{"compound": "V₈N(100) on Nb₃Se₄(10-10)", "method": "r2SCAN+rVV10", "work of separation W_sep [J/m²]": 2.73, "d_min (film–substrate) [Å]": 2.41, "V_CPD [eV]": -0.201}
{"compound": "P-3m1 SrMg2Bi2(0001) on I-42d CuAlS2(101)", "method": "r2SCAN+rVV10", "work of separation W_sep [J/m²]": 0.658, "d_min (film–substrate) [Å]": 2.40, "interface dipole [eV]": -1.35}
{"compound": "P-3m1 MgI2(0001) on R-3m RbSmO2(0001)", "method": "r2SCAN+rVV10", "work of separation W_sep [J/m²]": 0.126, "d_min (film–substrate) [Å]": 3.75, "interface dipole [eV]": 0.859}
{"compound": "Ba₂Nb₅O₉(001) on TiAlN₂(001) [rock salt (100)]", "method": "r2SCAN+rVV10", "work of separation W_sep [J/m²]": 3.15, "d_min (film–substrate) [Å]": 2.06, "V_CPD [eV]": 1.36}